| Compound | Symmetry | System | Method | Remark | Defect formation enthalpy ΔH_f [eV] |
|---|---|---|---|---|---|
| hexagonal Hf2InN | P6_3/mmc | neutral interstitial C atom (C_i), 32-atom cell, from the pure elements | DFT-r2SCAN | - | 1.45 |
| trigonal Mg3AgZn8 | P3m1 | neutral Mg monovacancy (VMg) (next to 4 Mg and 12 Zn), 36-atom cell, from the pure elements | DFT-HSE06 | doubtful: it includes the strain energy of another functional's geometry | 1.09 |
| tetragonal TaMo4 | I4/mmm | neutral antisite Mo on the Ta sublattice (MoTa), 25-atom cell, Ta-rich | SOGGA | doubtful: it includes the strain energy of another functional's geometry | 0.79 |
| trigonal Au3Ag5In4 | P3m1 | neutral antisite Ag on the In sublattice (AgIn) (site 2 of 4), 48-atom cell, from the pure elements | SevenNet-l3i5 (machine-learned potential) | - | -0.16 |
| monoclinic Sc5GaN6 | C2/m | neutral Sc monovacancy (VSc) (site 3 of 3), 36-atom cell, from the pure elements | mBEEF | doubtful: it includes the strain energy of another functional's geometry | 9.48 |
| cubic ordered Hg0.75Zn0.25S | P-43m | neutral Hg monovacancy (VHg), 32-atom cell, from the pure elements | r2SCAN+SOC | doubtful: it includes the strain energy of another functional's geometry | 2.69 |
| trigonal Y3AsTe2 | P-3m1 | neutral As monovacancy (VAs), 54-atom cell, from the pure elements | DFT-HSE06 | doubtful: it includes the strain energy of another functional's geometry | 4.36 |
| rhombohedral NaAg2SbBr6 | R3 | neutral Ag self-interstitial (Ag_i), 30-atom cell, from the pure elements | DFT-PBEsol | - | 1.71 |
| triclinic Mg2Nb2O7 | P-1 | neutral O monovacancy (VO) (site 5 of 7), 44-atom cell, from the pure elements | DFT (LDA) | doubtful: it includes the strain energy of another functional's geometry | 6.13 |
| triclinic MgPb2SnSe4 | P-1 | neutral Se monovacancy (VSe) (next to 1 Mg, 3 Pb and 2 Sn), 32-atom cell, from the pure elements | DFT-HSE06 | - | 2.43 |
| Sr2CaI6 | - | neutral Ca monovacancy (VCa) in a sheet, 45-atom cell, from the pure elements | DFT-PBEsol | - | 6.74 |
| triclinic Hf3Zr4CN6 | P1 | neutral Zr monovacancy (VZr) (site 1 of 4), 28-atom cell, from the pure elements | DFT-PBEsol | - | 3.85 |